Mo$_3$Co$_2$Ni (space group P-6m2), with the lattice vectors of Mo$_3$Ru$_2$Ni by HSE06 (remark: doubtful) -> total magnetic moment per atom 0.60 μ_B/atom
KBaSb (space group F-43m) by r2SCAN -> lowest ω$_{opt}$(Γ) (< 0 if imaginary) 93.05 cm⁻¹, average κ$_L$ at 300 K 2.934 W m-1 K-1, Tr(κ$_L$)/3 at 300 K with zero isotopic mass variance 2.946 W m-1 K-1
In$_2$Ga$_5$N$_7$ (space group R3m) by PBEsol (remark: doubtful: the gap is so narrow that the bands may be inverted) -> reciprocal of the direction-averaged inverse hole effective mass 0.262 mₑ
Ca$_4$Ni (space group Pm-3m) by HSE06 -> volume per atom 35.4 Å3/atom
MgSb$_2$O$_6$ (space group C2/m) by r2SCAN -> mass density 5.443 g/cc, mean nearest-neighbour (NN) spacing 1.933 Å, unit-cell edge length a 9.933 Å, unit cell dimension b 3.817 Å, lattice constant c 6.627 Å, angle between the a and c axes of the conventional cell 117.9 deg; vs experiment: MgSb2O6 (bystromite, P42/mnm): density 5.7 g/cm³ (natural mineral)
Na2AuCuSe2 (space group C2/m) by TASK (remark: doubtful) -> reciprocal of the direction-averaged inverse hole effective mass 0.428 mₑ
YCo2SiAs (space group I4mm) by r²SCAN+rVV10 -> volume per atom 14.9 Å3/atom
Mn$_2$CoAl (space group F-43m) by optB86b-vdW (remark: doubtful: the run may have ended in a false, metastable or unconverged electronic or spin state) -> largest on-site spin moment 2.997 μB
Na$_2$HgBr$_3$Cl (space group Amm2) by HSE06 -> calculated band-gap energy 2.91 eV
Ba3Rh6ZnCd2 (space group C2/m) by LDA (remark: doubtful: it includes the strain energy of another functional's geometry) -> formation energy from the elements -0.15 eV per atom
NiRhAl$_2$ (space group Fm-3m) by LDA -> formation energy from the elements -0.83 eV per atom
RhPdCuAl (space group F-43m), external pressure of 6 GPa by WC -> electronic density of states near the Fermi level (within about 0.2 eV) 0.270 states/eV per atom, average Fermi velocity 6.398 10⁵ m/s